Simulation summary

formula  symmetry  theory  average DOS within approximately ±0.2 eV of the Fermi level [states/eV per atom]  average Fermi velocity [10⁵ m/s]
tetragonal Al2ScSi  I-4m2, no. 119  HSE06  0.276  7.725